Calculated properties

ωB97X-D3(BJ) run on gaseous TaCl4(NEt2)⁻, doublet, anion of: tetrachloro(diethylamido)tantalum finished: maximum bond angle θ(Cl-Ta-N) = 110 °